DFT results

* InGaZnO4 quenched into the amorphous state at 270 K ps⁻¹, H atom (neighbours Ga at 1.61 Å (which has 3 O), Ga at 1.75 Å (4 O); nearest O at 2.67 and 2.72 Å) at an O vacancy holding one H (charge +1; as H on metal; the missing O was bonded to 1 In and 2 Ga; nearest metals Ga at 1.8 Å, Ga at 2.0 Å, In at 2.5 Å, In at 3.2 Å and Zn at 3.2 Å): LAK on r2SCAN geometries (remark: such values missed their lab check, which had only other elements; a learned potential made the glass; includes a lasting rearrangement of the glass) ²H quadrupole coupling constant C_Q 0.091 MHz, quadrupolar asymmetry 0.30